Simulation summary

When Mg2Al2Se3Te2 in P-3m1 is calculated with HSE06+D3(BJ), the effective mass of electrons is 0.31 mₑ.